DFT results

La₂Cd₂AsPO₂ in P4mm, no. 99 by DFT (r2SCAN) → O 2p orbital occupancy per atom 4.7, centroid of the occupied O 2p PDOS (E_VBM = 0) -3.64 eV
Fe₅CoGa₂ intermetallic in Pbam, no. 55 by DFT (r2SCAN) → Fe 3d orbital occupancy per atom 6.7, centre of gravity of the occupied Fe 3d states with respect to the Fermi energy -2.84 eV, Co 3d orbital occupancy per atom 7.7, centre of gravity of the occupied Co 3d states with respect to the Fermi energy -2.84 eV, Ga 4s orbital occupancy per atom 1.3, centre of gravity of the occupied Ga 4s states with respect to the Fermi energy -7.70 eV
scandium zirconium titanium antimonide (ScZrTi₂Sb₂) in I4mm, no. 107 by DFT (r2SCAN) → Sb 5s orbital occupancy per atom 1.5, centre of gravity of the occupied Sb 5s states with respect to the Fermi energy -10.38 eV, Sb 5p orbital occupancy per atom 3.8, centre of gravity of the occupied Sb 5p states with respect to the Fermi energy -3.71 eV
Mg₂RhIn₂ intermetallic in I4₁/amd, no. 141 by DFT (r2SCAN) → Rh 4d orbital occupancy per atom 8.8, centre of gravity of the occupied Rh 4d states with respect to the Fermi energy -2.25 eV, In 5s orbital occupancy per atom 1.3, centre of gravity of the occupied In 5s states with respect to the Fermi energy -5.81 eV, In 5p orbital occupancy per atom 2.5, centre of gravity of the occupied In 5p states with respect to the Fermi energy -2.99 eV
Sc₅CoPt₂In₂ intermetallic in P4/mbm, no. 127 by DFT (r2SCAN) → In 5s orbital occupancy per atom 1.2, centre of gravity of the occupied In 5s states with respect to the Fermi energy -5.71 eV, In 5p orbital occupancy per atom 2.5, centre of gravity of the occupied In 5p states with respect to the Fermi energy -2.57 eV
calcium cobalt rhodium germanide (CaCoRhGe₂) in I4̄m2, no. 119 by DFT (r2SCAN) → Ge 4p orbital occupancy per atom 3.1, centre of gravity of the occupied Ge 4p states with respect to the Fermi energy -3.50 eV
strontium gallium tin sulfide (Sr₂GaSnS₅) in Cmc2₁, no. 36 by DFT (r2SCAN) → Ga 4s orbital occupancy per atom 1.0, centre of gravity of the occupied Ga 4s states with respect to the Fermi energy -8.57 eV, Ga 4p orbital occupancy per atom 1.7, Sn 5s orbital occupancy per atom 1.6, centre of gravity of the occupied Sn 5s states with respect to the Fermi energy -6.51 eV, Sn 5p orbital occupancy per atom 1.8
CaMnSbO₆ in P3̄1c, no. 163 by r2SCAN+U → O 2p orbital occupancy per atom 5.0, centre of gravity of the occupied O 2p states with respect to the Fermi energy -2.21 eV
Cs2Ti6O13 in C2/m by DFT (r2SCAN) → Cs 5p orbital occupancy per atom 5.9, centroid of the occupied Cs 5p PDOS (E_VBM = 0) -6.04 eV, Ti 3d orbital occupancy per atom 2.0, centroid of the occupied Ti 3d PDOS (E_VBM = 0) -3.02 eV, O 2p orbital occupancy per atom 4.9, centroid of the occupied O 2p PDOS (E_VBM = 0) -2.24 eV
vanadium aluminum carbide (V₃Al₂C) in P4₁32, no. 213 by DFT (r2SCAN) → V 3d orbital occupancy per atom 3.9, centre of gravity of the occupied V 3d states with respect to the Fermi energy -2.14 eV, Al 3p orbital occupancy per atom 2.5, centre of gravity of the occupied Al 3p states with respect to the Fermi energy -3.68 eV, C 2p orbital occupancy per atom 3.3, centre of gravity of the occupied C 2p states with respect to the Fermi energy -4.11 eV
V₆AuSn intermetallic in Pm3̄, no. 200 by DFT (r2SCAN) → V 3d orbital occupancy per atom 4.0, centre of gravity of the occupied V 3d states with respect to the Fermi energy -1.40 eV, Au 5d orbital occupancy per atom 9.4, centre of gravity of the occupied Au 5d states with respect to the Fermi energy -5.62 eV, Sn 5s orbital occupancy per atom 1.3, centre of gravity of the occupied Sn 5s states with respect to the Fermi energy -8.65 eV
LaAgSn₂ intermetallic in P4/nmm, no. 129 by DFT (r2SCAN) → La 5d orbital occupancy per atom 2.3, centre of gravity of the occupied La 5d states with respect to the Fermi energy -2.02 eV, La 4f orbital occupancy per atom 0.1, centre of gravity of the occupied La 4f states with respect to the Fermi energy -1.47 eV, Ag 4d orbital occupancy per atom 9.8, centre of gravity of the occupied Ag 4d states with respect to the Fermi energy -4.97 eV